Simulation summary

Calculations on aluminum nitride (P63mc) (WZ, (0001)[2-1-10] shear loading, other σij = 0) with DFT-PBEsol (remark: the same calculation in r2SCAN missed its lab check) yield an ideal shear strength (ISS) taken as the first peak in true stress of 17.5 GPa.